Calculated properties

Task: estimate the r²SCAN+U result for monoclinic CuF2.
Answer: energy of formation -1.88 eV per atom
Experimentally, it has a formation enthalpy of -538.9 kJ/mol (monoclinic, 298 K).

Q: What does r2SCAN meta-GGA give for Ti8ON7 (Fm-3m)?
A: The energy of formation is -2.05 eV per atom.

Q: What does r²SCAN+rVV10 give for CaAl2SnAs4 (#121)?
A: The energy of formation is -0.52 eV per atom.

Task: estimate the r2SCAN meta-GGA result for La2Ru2Si2C (#12).
Answer: energy of formation -0.78 eV per atom

Task: estimate the r2SCAN meta-GGA result for Pd5Ag2Sn (I4/mmm).
Answer: energy of formation -0.30 eV per atom

Q: What does r2SCAN meta-GGA give for SrY2O4 (#63)?
A: The energy of formation is -3.59 eV per atom.

Q: What does r²SCAN+rVV10 give for ZnInAsTe (R3m)?
A: The energy of formation is -0.44 eV per atom.

Task: estimate the r2SCAN meta-GGA result for Y2Ni2Ga (#71).
Answer: energy of formation -0.55 eV per atom

Q: What does r2SCAN meta-GGA give for SrNd2O4 (#227)?
A: The energy of formation is -3.40 eV per atom.

Task: estimate the r2SCAN meta-GGA result for Mg3SeS2 (Cc).
Answer: energy of formation -1.58 eV per atom

Q: What does DFT (PBEsol) give for Tm3Fe2Ge3 (#63)?
A: The energy of formation is -0.69 eV per atom.

Task: estimate the HSE06 hybrid DFT result for Cs2PdBi2 (#63).
Answer: energy of formation -0.51 eV per atom